Pb5STe2Se2 (Imm2), +1.5% uniaxial strain along [010] / GFN1-xTB (tight binding) / energy relative to the unstrained cell: 5.032 meV/atom / uniaxial stress, positive in tension: 3.869 GPa
SrLu2HfO6 (R-3) / TASK / calculated band gap: 6.2 eV